DFT results

hybrid DFT (HSE06) gives Bi replacing Si in alpha-quartz silica (spin-polarized, total moment 0 μB at charge state +1 and 1 μB at charge state 0) (remark: such barriers missed their lab check, and real ones can be far lower) a classical hole capture barrier at charge 0 from the configuration coordinate diagram of 0.16 eV and a Marcus barrier for hole capture in charge state 0 of 0.14 eV.

hybrid DFT (HSE06) predicts that an O monovacancy in zircon-type hafnium silicate (spin-polarized, total moment 1 μB at charge state +1 and 0 μB at charge state 0) (remark: one charge is never the lowest (negative U); such barriers missed their lab check, and real ones can be far lower) has a classical barrier to electron trapping by the defect in charge state +1, from configuration-coordinate curves of 1.50 eV, a Marcus barrier for electron capture in charge state +1 of 1.28 eV, a classical hole capture barrier at charge 0 from the configuration coordinate diagram of 0.50 eV and a Marcus barrier for hole capture in charge state 0 of 0.43 eV.

hybrid DFT (HSE06) predicts that a defect pair of Hf replacing In and an O monovacancy in IGZO [P2/m] (ordered cation arrangement, In site coordinated by 6 O (mean bond 2.19 Å), O site coordinated by 1 Ga + 3 In (mean bond 2.15 Å), magnetization 1 μB in the +2 charge state and 0 μB in the +1 charge state, metastable geometry in the +1 charge state) (remark: one charge is never the lowest (negative U); the pair isn't bound at some charges; from an extrapolated curve; such barriers missed their lab check, and real ones can be far lower) has a classical barrier to electron trapping by the defect in charge state +2, from configuration-coordinate curves of 0.05 eV, a Marcus barrier for electron capture in charge state +2 of 0.06 eV and a Marcus barrier for hole capture in charge state +1 of 0.69 eV.

HISS predicts that Rh replacing Si in β-silicon nitride (spin-polarized, total moment 0 μB at charge state -3 and 1 μB at charge state -4) (remark: one charge is never the lowest (negative U); the spin is unsure; an unsure charge correction; such barriers missed their lab check, and real ones can be far lower) has a classical barrier to electron trapping by the defect in charge state -3, from configuration-coordinate curves of 0.04 eV and a Marcus barrier for electron capture in charge state -3 of 0.02 eV.

DD-r²SCAN predicts that Mg replacing Hf in HZO [Pc] (spin-polarized, total moment 1 μB at charge state -1 and 0 μB at charge state -2) (remark: one charge is never the lowest (negative U); the host also self-traps holes; from an extrapolated curve; such barriers missed their lab check, and real ones can be far lower) has a classical hole capture barrier at charge -2 from the configuration coordinate diagram of 0.01 eV and a Marcus barrier for hole capture in charge state -2 of 0.00 eV.

HISS gives Si replacing N in wurtzite gallium nitride (spin-polarized, total moment 0 μB at charge state +3 and 1 μB at charge state +2) (remark: it has rearranged away from the named sites; one charge is never the lowest (negative U); the same atoms are lower as another defect; from an extrapolated curve; such barriers missed their lab check, and real ones can be far lower) a classical barrier to electron trapping by the defect in charge state +3, from configuration-coordinate curves of 0.93 eV.

DD-r²SCAN gives Rh replacing Zr in monoclinic zirconia [P2₁/c] (N↑ − N↓ equivalent to 1 μB at q = -4 and 0 μB at q = -5, higher-lying local minimum at q = -4) (remark: one charge is never the lowest (negative U); it has rearranged away from the named sites; a lower electronic state was found; one vibration describes it poorly; such barriers missed their lab check, and real ones can be far lower) a classical barrier to electron trapping by the defect in charge state -4, from configuration-coordinate curves of 0.10 eV and a Marcus barrier for electron capture in charge state -4 of 0.03 eV.

DFT (r2SCAN) predicts that a defect pair of substitutional Bi and a vacancy in α-germanium (spin-polarized, total moment 2 μB at charge state -1 and 1 μB at charge state -2) (remark: the spin is unsure; depends on the cell's size; from an extrapolated curve; such barriers missed their lab check, and real ones can be far lower) has a classical barrier to electron trapping by the defect in charge state -1, from configuration-coordinate curves of 0.27 eV and a classical hole capture barrier at charge -2 from the configuration coordinate diagram of 1.39 eV.

DFT (r2SCAN) gives Mo at an interstitial site in monoclinic hafnium oxide (spin-polarized, total moment 2 μB at charge state +4 and 1 μB at charge state +3) (remark: the spin is unsure; an unsure charge correction; the host also self-traps holes; such barriers missed their lab check, and real ones can be far lower) a classical hole capture barrier at charge +3 from the configuration coordinate diagram of 0.09 eV and a Marcus barrier for hole capture in charge state +3 of 0.08 eV.

hybrid DFT (HSE06) predicts that Ag on Zn's site in wurtzite ZnO [P63mc] (net spin 2 μB at charge +1 and 1 μB at charge 0) (remark: from an extrapolated curve; such barriers missed their lab check, and real ones can be far lower) has a classical barrier to electron trapping by the defect in charge state +1, from configuration-coordinate curves of 1.16 eV.

hybrid DFT (HSE06) gives vanadium at an interstitial site in zinc blende GeSi [F4̄3m] (chemically ordered alloy, total spin moment of 2 μ_B in the +1 charge state and 1 μ_B in the 0 charge state, with the +1 state in a metastable geometry) (remark: a lower electronic state was found; the spin is unsure; the carrier changes its orbital on the way; from an extrapolated curve; such barriers missed their lab check, and real ones can be far lower) a classical barrier to electron trapping by the defect in charge state +1, from configuration-coordinate curves of 0.01 eV and a classical hole capture barrier at charge 0 from the configuration coordinate diagram of 2.22 eV.

DFT (r2SCAN) gives substitutional Cl in diamond cubic silicon (spin-polarized, total moment 1 μB at charge state +2 and 0 μB at charge state +1) (remark: the spin is unsure; may be a broken-symmetry spin state; one charge would lose its carrier to a band; such barriers missed their lab check, and real ones can be far lower) a classical hole capture barrier at charge +1 from the configuration coordinate diagram of 0.07 eV and a Marcus barrier for hole capture in charge state +1 of 0.07 eV.

DFT (r2SCAN) gives H at an interstitial site in hexagonal lanthanum oxide (spin-polarized, total moment 0 μB at charge state +1 and 1 μB at charge state 0) (remark: one charge is never the lowest (negative U); from an extrapolated curve; such barriers missed their lab check, and real ones can be far lower) a classical barrier to electron trapping by the defect in charge state +1, from configuration-coordinate curves of 0.10 eV and a Marcus barrier for electron capture in charge state +1 of 0.11 eV.

hybrid DFT (HSE06) predicts that Re replacing Si in 4H-silicon carbide [P6₃mc] (at the k site of Si, total magnetic moment 2 μ_B for q = +1 and 1 μ_B for q = 0) (remark: such barriers missed their lab check, and real ones can be far lower) has a classical barrier to electron trapping by the defect in charge state +1, from configuration-coordinate curves of 1.25 eV, a Marcus barrier for electron capture in charge state +1 of 0.73 eV and a classical hole capture barrier at charge 0 from the configuration coordinate diagram of 2.25 eV.

HISS predicts that a vacancy of N in Si2N2O [Cmc21] (net spin 1 μB at charge 0 and 0 μB at charge -1) (remark: the same atoms are lower as another defect; such barriers missed their lab check, and real ones can be far lower) has a classical barrier to electron trapping by the defect in charge state 0, from configuration-coordinate curves of 0.80 eV, a Marcus barrier for electron capture in charge state 0 of 0.63 eV and a Marcus barrier for hole capture in charge state -1 of 1.46 eV.

DD-r²SCAN predicts that C at an interstitial site in w-aluminum nitride (N↑ − N↓ equivalent to 1 μB at q = -1 and 0 μB at q = -2, higher-lying local minimum at q = -1) (remark: such barriers missed their lab check, and real ones can be far lower) has a classical barrier to electron trapping by the defect in charge state -1, from configuration-coordinate curves of 0.15 eV and a Marcus barrier for electron capture in charge state -1 of 0.15 eV.

DFT (r2SCAN) gives O on P's site next to Zn on Ga's site in zinc-blende GaP [F-43m] (net spin 0 μB at charge 0 and 1 μB at charge -1) (remark: one charge is never the lowest (negative U); one vibration describes it poorly; from an extrapolated curve; such barriers missed their lab check, and real ones can be far lower) a classical barrier to electron trapping by the defect in charge state 0, from configuration-coordinate curves of 0.08 eV.

HISS gives Rh replacing Al in alpha-alumina (spin-polarized, total moment 2 μB at charge state +2 and 1 μB at charge state +1) (remark: such barriers missed their lab check, and real ones can be far lower) a classical hole capture barrier at charge +1 from the configuration coordinate diagram of 0.06 eV and a Marcus barrier for hole capture in charge state +1 of 0.06 eV.

DD-r²SCAN predicts that N replacing O in β-gallium oxide [C2/m] (at the O site with 3 Ga neighbors (average distance 1.91 Å), spin moment 0 μB in the +3 charge state and 1 μB in the +2 charge state, with the +3 charge state in a metastable structure) (remark: one charge is never the lowest (negative U); a lower electronic state was found; from an extrapolated curve; such barriers missed their lab check, and real ones can be far lower) has a classical barrier to electron trapping by the defect in charge state +3, from configuration-coordinate curves of 1.33 eV.

DD-r²SCAN predicts that Ni on Ga's site in zinc-blende GaAs [F-43m] (net spin 2 μB at charge -1 and 1 μB at charge -2) (remark: from an extrapolated curve; such barriers missed their lab check, and real ones can be far lower) has a classical hole capture barrier at charge -2 from the configuration coordinate diagram of 2.40 eV.